Calculated properties

With r2SCAN, we obtain for a Zn atom (bonded to 4 O; 3.81 Å from the defect) at interstitial H (charge +1; as a hydroxyl; nearest metals Zn at 2.3 Å, Zn at 2.6 Å, In at 2.6 Å, In at 2.6 Å and Ga at 2.8 Å) in amorphous In-Ga-Zn-O (In:Ga:Zn = 5:1:3) (remark: such values missed their lab check; a learned potential made the glass) a QCC C_Q for Zn-67 of -17.7 MHz and an EFG tensor asymmetry of 0.41. Calculations on the N_O defect in a-In-Ga-Zn-O with a cation ratio of In:Ga:Zn = 3:1:2 (at the oxygen site whose three bonds to indium measured 2.08, 2.09 and 2.12 Å before defect formation) with r2SCAN (remark: a learned potential made the glass; not checked against measurements, and a related check on crystals missed; a single hole may be bound too weakly; one site in one model; in a larger cell the conduction band may take its electrons) yield an effective U of the defect of 0.89 eV. Calculations on Si–Si bond breaking by HF attack on SiH(SiH₃)₂-SiH₃ in water (cluster model for Si) (3 extra explicit H2O, [etchant] = 1 M, direct route, no adduct) with PBE0-D3(BJ)/SMD//B3LYP-D4 (remark: this method missed its lab check) yield a Gibbs energy of activation at 25 °C taken as the largest increase from the reactants or any preceding minimum of 125.9 kJ mol⁻¹ and a log10 of the Eyring rate constant per bond (s⁻¹) at 25 °C and 1 M etchant of -9.3. With ωB97M-V//ωB97X-D3(BJ), we obtain for the gas-phase DEA reaction GaCl₂(NC₄H₈) + e⁻ → GaCl(NC₄H₈)⁻ + Cl (ligand: pyrrolidino) (remark: not checked against measurements) a thermochemical threshold at 0 K of 1.93 eV. Calculations on an O atom (bonded to 3 In and 1 Zn; 2.77 Å from the defect) at an O vacancy holding one H (charge -1; as H on metal; the missing O was bonded to 3 In; nearest metals In at 1.8 Å, In at 2.0 Å, In at 2.5 Å, Zn at 2.6 Å and In at 3.6 Å) in amorphous In-Ga-Zn-O (In:Ga:Zn = 3:1:1) with HSE06 on r2SCAN geometries (remark: such values missed their lab check; a learned potential made the glass; metals trap two of the electrons, and in HSE06 such forms are almost never as stable as charge +1) yield a ¹⁷O quadrupole coupling C_Q (eQV_zz/h) of 2.55 MHz. With transition-state theory on HSE06-D3(BJ)//r2SCAN+rVV10, we obtain for the reaction O-SiMe(OMe)2* + H2O → O-SiMe(OH)(OMe)* + MeOH (co-reactant's ligand exchange; following O-H* + SiMe(OMe)3 → O-SiMe(OMe)2* + MeOH; the grafted Si is bonded to one O of the surface) on amorphous SiO₂ surface with an OH density of 4.1 nm⁻² (A = 1.45 nm² per surface cell) (remark: r2SCAN+rVV10 missed its lab check on barriers; one patch of a glass that a learned potential made) a log₁₀ of the rate of crossing the barrier from the gas, per free site, in s⁻¹, at p = 1 Torr and T = 100 °C of -7.9, a log₁₀ of the rate of crossing the barrier from the gas, per free site, in s⁻¹, at p = 1 Torr and T = 200 °C of -6.1, a log₁₀ of the rate of crossing the barrier from the gas, per free site, in s⁻¹, at p = 1 Torr and T = 300 °C of -4.9, a log₁₀ of the rate of crossing the barrier from the gas, per free site, in s⁻¹, at p = 1 Torr and T = 400 °C of -4.0, a log10 of the rate constant in s⁻¹ from the adsorbed state at 100 °C of -3.2 and a log10 of the rate constant in s⁻¹ from the adsorbed state at 200 °C of -0.2. With r2SCAN, we obtain for an O atom (neighbours Ga at 1.88 Å (which has 4 O), In at 2.05 Å (5 O), In at 2.18 Å (4 O); 2.8 Å from the defect) at an O vacancy (charge +1; the missing O was bonded to 3 In and 1 Zn; nearest metals Zn at 1.9 Å, In at 2.1 Å, In at 2.4 Å, In at 2.7 Å and Zn at 3.6 Å) in amorphous In-Ga-Zn oxide (In:Ga:Zn = 1:1:2) (remark: not checked against measurements; a learned potential made the glass; it may ionize in a larger cell; this form is never the stable one in HSE06) a ¹⁷O isotropic hyperfine coupling constant of -118 MHz, a smallest-magnitude principal component of the oxygen-17 hyperfine interaction of -108 MHz, a ¹⁷O hyperfine tensor eigenvalue of second-largest magnitude of -109 MHz and a principal ¹⁷O hyperfine coupling constant of largest magnitude of -137 MHz. With r2SCAN, we obtain for interstitial P in WO3 (P21/c) a Q_Bader(P), q = +5 of 3.90 e and a Q_Bader(P), q = +3 of 2.36 e. Calculations on polar orthorhombic (Pca21) ZrO2 with Ca on 3.12% of the cation sites and compensating vacancies on 1.56% of the O sites ((001) film at +2% biaxial strain, one quasi-random Zr31CaO63 cell, uniform polarization reversal with the polar and spacer layers swapping roles) with HSE06 on r2SCAN+rVV10 geometries (remark: not checked against measurements; the path passes a structure below both polar states; may be too low, as this method's own top may lie elsewhere) yield an energy barrier to polarisation reversal, ΔE_b of 7.9 meV per formula unit. Calculations on the SH⁻ + In DEA channel of gaseous In(SH) with B2GP-PLYP-D3(BJ)//ωB97X-D3(BJ) (remark: not checked against measurements) yield a thermochemical threshold at 0 K of 1.06 eV. Calculations on a Zn atom (bonded to 5 O; 3.66 Å from the defect) at an O vacancy holding two H (charge 0; as two H on metals; the missing O was bonded to 2 In, 1 Ga and 1 Zn; nearest metals Zn at 1.9 Å, In at 2.2 Å, Ga at 2.3 Å, In at 2.6 Å and Zn at 3.1 Å) in amorphous In-Ga-Zn-O (In:Ga:Zn = 2:1:2) with r2SCAN (remark: such values missed their lab check; a learned potential made the glass; includes a lasting rearrangement of the glass) yield a QCC C_Q for Zn-67 of 20.4 MHz and an EFG tensor asymmetry of 0.46. Calculations on cleavage on the (110) plane of NbC (Fm-3m) with r2SCAN (remark: this method missed its lab check; may depend on the slab's thickness; r2SCAN probably overstates the clean faces' magnetism; leaves out plastic flow and lattice trapping) yield a Griffith K_Ic for the least tough crack-front direction of 1.57 MPa m^0.5 and a maximum Griffith mode-I fracture toughness over crack-front directions of 1.64 MPa m^0.5. Calculations on HCl adsorbed on the silicon-terminated (112) face of tetragonal MoSi₂ already covered with 8.1 chlorine atoms per square nanometer (in-plane cell area 1.24 nm²) with RPBE//rev-vdW-DF2 (remark: the same calculation in rev-vdW-DF2 missed its lab check on clean surfaces; the surface itself rearranges; the layer rearranges into a lower form than its reference; may include a further rebuilding of the surface) yield a binding energy to the surface (negative if bound) of 0.09 eV and a shift in adsorption energy vs. the clean surface (positive if weaker) of 0.08 eV. With one-shot HSE06 on r2SCAN+rVV10 orbitals and geometries, we obtain for the 6-cation-layer free-standing (001) slab of C2/m θ-Al₂O₃ (indexed using lattice parameters 11.8, 2.9 and 5.6 Å, 2×1 simulation cell, 2 H₂O per 34 Å² added to each of the two surfaces) (remark: not checked against measurements) a formation energy from bulk corundum (α, R-3c) and free H₂O molecules at 0 K of 10.9 meV per cation and an energy of the crystal that it was cut from relative to the bulk α (corundum, R-3c) phase of 45.1 meV per cation. Calculations on a K dopant on a Ga site in zinc-blende gallium(III) arsenide (F-43m) (1E20 defects/cm3 of charge -2, K relaxes away from the ideal site, no phonon scattering by carriers, single-mode RTA, 300 K) with HSE06 (partly with r2SCAN force constants) + T-matrix and Boltzmann transport (remark: the same calculation in r2SCAN missed its lab check on dopants that give free carriers; the defect's scattering is probably a little low; from a small supercell, whose images affect the defect strongly; rough, as an atom is too loosely held to be harmonic) yield a 50% accumulation frequency of the lattice thermal conductivity of 1.8 THz and a phonon mean free path at 50% cumulative thermal conductivity of 67 nm. Calculations on the Langmuir–Hinshelwood reaction of Ta(CH₃)₂* with H* yielding Ta(CH₃)* and CH₄* on N-terminated epsilon-TaN(10-11) with rev-vdW-DF2 (remark: this method missed its lab check; the saddle is only one stage's, and another may be higher; DFT didn't follow the whole path) yield an activation barrier with respect to the separately adsorbed reactants of 1.85 eV. With r2SCAN ΔSCF on r2SCAN+rVV10 geometries, we obtain for a surface Mo atom (bonded to 2 O and 10 Mo, and to O of the adsorbate; 1.1 Å below the adsorbate-free surface's top heavy atom) beside intact adsorbed W(CO)6 on Mo(110), with half a layer of O in threefold hollows (2×1) (coverage 0.89 per nm²) (remark: its lab check passed, but had no case like this; at best metastable, as a reacted form is lower) an E_B(Mo 3d5/2) (E_F = 0, calibrated to one experimental line) of 228.30 eV, a ΔBE(Mo 3d5/2) vs. the substrate peak of 0.40 eV, a Mo 3d5/2 XPS shift due to initial-state effects, measured from the substrate's own peak of 0.46 eV and a final-state contribution to the Mo 3d5/2 core-level shift relative to the substrate peak of -0.06 eV. Calculations on a 4-atom Al cluster on graphene (unreacted with the surface) with PBEsol (remark: the same calculation in r2SCAN+rVV10 missed its lab check) yield an energy of the heaped or upright form less the flat-lying form of -0.06 eV. Calculations on a C atom (bonded to 2 H, O and C; one of 2 alike) of gaseous tetrahydrofuran (THF) (free gas-phase molecule) with HSE06 ΔSCF on r2SCAN+rVV10 geometries yield a C 1s binding energy (referenced to the vacuum level, calibrated to one measured line) of 291.96 eV and a C 1s XPS peak shift in binding energy, referenced to C with 4 bonded H neighbours in CH₄ vapour of 1.12 eV. With HSE06 (partly with r2SCAN force constants) + T-matrix and Boltzmann transport, we obtain for an Au dopant on a Mg site in rock-salt magnesia (1×10²⁰ cm⁻³ of defects in the -1 charge state, neglecting phonon-carrier scattering) (remark: the same calculation in r2SCAN missed its lab check on dopants that give free carriers; may not be converged in the phonon mesh) a κ_L (300 K, defect mass perturbation only) of 42.0 W/m·K. Calculations on the recoil ejection of Br from the surface of H-capped Si(111) (one H per first-layer Si) functionalized with 7.8 Br per nm² by displacement of H (single trajectory, topmost Br bonded to 1 surface Si atom and given 4.803 eV of kinetic energy along the outward normal, 1.15 nm² supercell, T = 0 K) with r2SCAN molecular dynamics yield a sphere-integrated magnetic moment on the Br after 16.26 fs of 0.00 μ_B, a sphere-integrated magnetic moment on the Br after 35.26 fs of 0.00 μ_B, a sphere-integrated magnetic moment on the Br after 54.24 fs of 0.00 μ_B, a sphere-integrated magnetic moment on the Br after 82.06 fs of 0.29 μ_B and a sphere-integrated magnetic moment on the Br after 117.83 fs of 0.47 μ_B. With PBE0-D3(BJ) on r2SCAN+rVV10 geometries, we obtain for the reaction B-C + HF → B-F + H-C of one molecule with one B-C bond in amorphous SiBCN with 8 at.% H (Si₂₈B₂₄N₅₄C₈H₁₀ model) (at one 1.64 Å bond picked for a low product, with the attacked B bonded to 1 N and 2 C, and the leaving C to 2 B and 2 Si at angles of 91°, 117° and 121° to the bond) (remark: the same calculation in r2SCAN+rVV10 missed its lab check on reaction energies; the glass is a bond-switching model; this glass's gap and easiest reactions may be those of defects; the molecule splits at another bond first) a ΔE_rxn (vs. free molecule + empty glass, negative = favourable) of -2.26 eV. Calculations on the gas-phase dissociation Hf(tBu)Cl3 → Hf(tBu)Cl2 + Cl with PBE0-D3(BJ)//ωB97X-D3(BJ) (remark: not checked against measurements) yield a 0 K bond dissociation energy of 5.34 eV. Calculations on the reaction aniline → NHPh* + H* (by N-H scission, on the surface's metal atoms) on W(110)-(2×1)-O (0.5 ML, threefold hollow sites) (1.13 nm² supercell, gas pressure 10 Pa) with transition-state theory on optB88-vdW//r2SCAN+rVV10 (remark: r2SCAN+rVV10 missed its lab check on sticking probabilities; assumes that the H is carried off; with estimated vibrations) yield a common logarithm of the net per-site reaction rate in s⁻¹ at 150 °C, competition from other reactions ignored of 0.6, a common logarithm of the net per-site reaction rate in s⁻¹ at 250 °C, competition from other reactions ignored of 0.8, a common logarithm of the net per-site reaction rate in s⁻¹ at 350 °C, competition from other reactions ignored of 0.5 and a common logarithm of the net per-site reaction rate in s⁻¹ at 450 °C, competition from other reactions ignored of 0.3.